DFT results

PBEsol gives YRu4Si6 (I-42m) (-4.5% uniaxial strain along [110]) a density of states within about 0.4 eV of the Fermi level of 0.347 states/eV per atom, an energy relative to the unstrained cell of 22.85 meV/atom and a uniaxial stress, positive in tension of -10.32 GPa.
HISS+SOC predicts that LaNiAl (C2/m, monoclinic) has a volume of 21 Å³/atom.
revTPSS predicts that La$_{5}$CoSn (P4/mmm, tetragonal) has a density of states within about 0.2 eV of the Fermi level of 1.233 states/eV per atom.
HSE06 gives CdO (Fm-3m) (+2% biaxial strain in the (001) plane) an energy relative to the unstrained cell of 5.822 meV/atom and a mean in-plane stress, positive in tension of 3.394 GPa.
r2SCAN predicts that IrGa4Al (I4/mcm) (-3.6% biaxial strain in the (001) plane, other dimensions held) has a mean distance to the nearest neighbour of 2.531 Å, a shortest distance from Ir to its first shell of neighbours of 2.402 Å and a longest distance from Ir to its first shell of neighbours of 2.598 Å.
r2SCAN predicts that CaRhCoP$_{2}$ (I-4m2, tetragonal) (under 8 GPa pressure) has a lattice constant a of 3.892 Å, a lattice constant c of 9.360 Å, a density of 6.182 g/cm³, a mean distance to the nearest neighbour of 2.418 Å, a shortest distance from Co to its first shell of neighbours of 2.290 Å and a longest distance from Co to its first shell of neighbours of 2.290 Å.
r2SCAN+D3(BJ)-ATM predicts that C$_{5}$H$_{3}$BrN$_{2}$O$_{2}$ (P1, triclinic) (under 4 GPa pressure) (remark: doubtful) has a hole mass (harmonic mean over directions) of 2.024 m_e.
r2SCAN predicts that Nb$_{3}$P$_{4}$ (Immm, orthorhombic) has a density of 6.163 g/cm³, a mean distance to the nearest neighbour of 2.326 Å, a lattice constant a of 3.325 Å, a lattice constant b of 4.528 Å, a lattice constant c of 14.41 Å and a mean distance from the P site to its first shell of neighbours of 2.337 Å.